First-principles data

## NiRu3IrPt2 (space group Pnma, #62)
r2SCAN results
remark: the magnetic order is undecided
maximum local magnetic moment: 0.80 Bohr magnetons
magnetization: 0.17 T
absolute value of the spin polarization at E_F: 19 %
energy of the lowest non-ferromagnetic order relative to the ferromagnetic state: -1 meV per magnetic atom

## CuCo5Se8 (space group F-43m, #216)
r2SCAN results
maximum local magnetic moment: 1.95 Bohr magnetons
magnetization: 0.09 T
absolute value of the spin polarization at E_F: 82 %
energy of the lowest non-ferromagnetic order relative to the ferromagnetic state: 47 meV per magnetic atom

## nickel monoxide (NiO) (space group P6_3mc, #186)
r2SCAN results
maximum local magnetic moment: 1.49 Bohr magnetons
magnetization: 0.00 T
energy of the lowest non-ferromagnetic order relative to the ferromagnetic state: -65 meV per magnetic atom
lab value: NiO (Fm-3m): ordered moment = 2 μB (for Ni, bulk)

## NaV2O5 (space group P21/m)
PBEsol results
maximum local magnetic moment: 0.33 Bohr magnetons
magnetization: 0.00 T
energy of the lowest non-ferromagnetic order relative to the ferromagnetic state: -3 meV per magnetic atom

## PtCr2O6 (space group P4_2/mnm, #136)
r2SCAN results
maximum local magnetic moment: 1.87 Bohr magnetons
magnetization: 0.52 T
absolute value of the spin polarization at E_F: 100 %
energy of the lowest non-ferromagnetic order relative to the ferromagnetic state: 24 meV per magnetic atom

## VWO5 (space group Pnma)
r2SCAN results
remark: the magnetic order is undecided
maximum local magnetic moment: 0.68 Bohr magnetons
magnetization: 0.13 T
energy of the lowest non-ferromagnetic order relative to the ferromagnetic state: 0.0 meV per magnetic atom

## CaNiSi2O6 (space group C2/c, #15)
r2SCAN results
maximum local magnetic moment: 1.69 Bohr magnetons
magnetization: 0.00 T
energy of the lowest non-ferromagnetic order relative to the ferromagnetic state: -3 meV per magnetic atom

## NiIrAs2Se2 (space group Pc, #7)
r2SCAN results
maximum local magnetic moment: 0.70 Bohr magnetons
magnetization: 0.00 T
absolute value of the spin polarization at E_F: 0.00 %
energy of the lowest non-ferromagnetic order relative to the ferromagnetic state: -48 meV per magnetic atom

## SrLa2Cu2O6 (space group I4/mmm, #139)
r2SCAN results
maximum local magnetic moment: 0.49 Bohr magnetons
magnetization: 0.00 T
energy of the lowest non-ferromagnetic order relative to the ferromagnetic state: -72 meV per magnetic atom

## Pt2NiAl (space group P4/mmm, #123)
r2SCAN+rVV10 results
maximum local magnetic moment: 0.68 Bohr magnetons
magnetization: 0.18 T
absolute value of the spin polarization at E_F: 52 %
energy of the lowest non-ferromagnetic order relative to the ferromagnetic state: 14 meV per magnetic atom

## thallium iridate (Tl2Ir2O7) (space group P3_121, #152)
r2SCAN results
maximum local magnetic moment: 0.36 Bohr magnetons
magnetization: 0.13 T
absolute value of the spin polarization at E_F: 28 %
energy of the lowest non-ferromagnetic order relative to the ferromagnetic state: 8 meV per magnetic atom

## Zr11TiSn6 (space group P-31m, #162)
r2SCAN results
maximum local magnetic moment: 1.04 Bohr magnetons
magnetization: 0.00 T
absolute value of the spin polarization at E_F: 0.00 %
energy of the lowest non-ferromagnetic order relative to the ferromagnetic state: -70.8 meV per magnetic atom

## ilmenite-type NiMnO3
r2SCANh results
maximum local magnetic moment: 2.51 Bohr magnetons
magnetization: 0.25 T
energy of the lowest non-ferromagnetic order relative to the ferromagnetic state: -83 meV per magnetic atom
lab value: ordered moment = 2.2 μB (for Mn, neutron diffraction), saturation magnetisation = 0.126 T (ilmenite, 298 K)

## KNaBa5Sc4Sn4 (space group I4mm, #107)
r2SCAN+rVV10 results
remark: the magnetic order is undecided
maximum local magnetic moment: 0.44 Bohr magnetons
magnetization: 0.07 T
absolute value of the spin polarization at E_F: 56 %
energy of the lowest non-ferromagnetic order relative to the ferromagnetic state: 0.0 meV per magnetic atom

## MnPd5Hg2 (space group C2/m)
r2SCAN results
maximum local magnetic moment: 4.23 Bohr magnetons
magnetization: 0.42 T
absolute value of the spin polarization at E_F: 11 %
energy of the lowest non-ferromagnetic order relative to the ferromagnetic state: 14 meV per magnetic atom

## Sr3LaZnRuO8 (space group Amm2, #38)
r2SCAN results
maximum local magnetic moment: 1.52 Bohr magnetons
magnetization: 0.00 T
energy of the lowest non-ferromagnetic order relative to the ferromagnetic state: -12 meV per magnetic atom

## PtMo15O47 (space group P1, #1)
r2SCAN results
maximum local magnetic moment: 0.74 Bohr magnetons
magnetization: 0.00 T
energy of the lowest non-ferromagnetic order relative to the ferromagnetic state: -3 meV per magnetic atom

## MgFeIr2 (space group Fm-3m, #225)
r2SCAN results
maximum local magnetic moment: 3.42 Bohr magnetons
magnetization: 0.88 T
absolute value of the spin polarization at E_F: 52 %
energy of the lowest non-ferromagnetic order relative to the ferromagnetic state: 33 meV per magnetic atom

## AgFeSe2 (space group Ibam, #72)
r2SCAN results
maximum local magnetic moment: 3.34 Bohr magnetons
magnetization: 0.00 T
energy of the lowest non-ferromagnetic order relative to the ferromagnetic state: -462 meV per magnetic atom

## CuZnNiTeO6 (space group Ibca, #73)
r2SCAN results
maximum local magnetic moment: 1.64 Bohr magnetons
magnetization: 0.00 T
energy of the lowest non-ferromagnetic order relative to the ferromagnetic state: -7 meV per magnetic atom

## iridium trioxide (IrO3) (space group Im-3, #204)
r2SCAN results
maximum local magnetic moment: 0.56 Bohr magnetons
magnetization: 0.41 T
absolute value of the spin polarization at E_F: 4 %
energy of the lowest non-ferromagnetic order relative to the ferromagnetic state: 23.2 meV per magnetic atom

## BaMoO3 (space group P4/mmm)
r2SCAN+U results
maximum local magnetic moment: 1.04 Bohr magnetons
magnetization: 0.00 T
energy of the lowest non-ferromagnetic order relative to the ferromagnetic state: -133.9 meV per magnetic atom

## Ti2Cr2C3 (space group C2/m)
r2SCAN results
maximum local magnetic moment: 1.11 Bohr magnetons
magnetization: 0.00 T
absolute value of the spin polarization at E_F: 0.00 %
energy of the lowest non-ferromagnetic order relative to the ferromagnetic state: -30 meV per magnetic atom

## LiZr2Bi3 (space group P-4m2, #115)
r2SCAN+rVV10 results
remark: the magnetic order is undecided
maximum local magnetic moment: 0.11 Bohr magnetons
magnetization: 0.03 T
absolute value of the spin polarization at E_F: 10 %
energy of the lowest non-ferromagnetic order relative to the ferromagnetic state: 0.0 meV per magnetic atom